Calculated properties

A (11-20) slab of AgInTe2 (#160) (8.8 Å film) was studied in PW91 (remark: doubtful: it includes the strain energy of another functional's geometry), where its γ_surf equals 0.05 J/m^2. Within LDA, a (0 0 1) slab of CoNiAl2 (#4) (13.7 Å film) (remark: doubtful: it includes the strain energy of another functional's geometry) is found to have a γ_surf of 2.81 J/m^2. Within PBE, Hf3P2Se3 (#189) is found to have a ΔE_f of -0.90 eV per atom. Within LDA, a (11-20) slab of V2MnCoSb2 (#160) (6.2 Å film) (remark: doubtful) is found to have a work function Φ of 4.30 eV. A Zn_{Ni} center in CoNiAl3 (#160) (14.3% Zn) was studied in PBEsol (remark: doubtful), where its total spin moment per cell equals 8.069 μB. O substituting for N (site 5 of 8) in SiGe5N8 (Pm) (1 in 16) was studied in r2SCAN (remark: doubtful), where its total spin moment per cell equals 0.111 μB and its max. atomic spin moment m_s equals 0.012 μB. Within PBE, a (10-10) slab of MgCd2Se3 (#186) (7.5 Å film) is found to have an electron affinity of 4.21 eV. Within SevenNet-l3i5 (machine-learned potential), AlGa2Nb3N8 (#6) is found to have a mean atomic volume of 14.8 A^3/atom.